Q: What does DFT (r2SCAN) give for Ni2Cu3 (space group Immm) (+1% biaxial strain in the (100) plane) (remark: doubtful)?
A: The spin polarisation near the Fermi level is -59.03 %, the energy relative to the unstrained cell is 2.025 meV/atom and the mean in-plane stress, positive in tension is 3.088 GPa.

Task: estimate the GAM result for tetragonal Ti5Al3 (space group No. 140).
Answer: spin polarisation near the Fermi level -3.46 % and largest spin moment on one atom 0.311 μB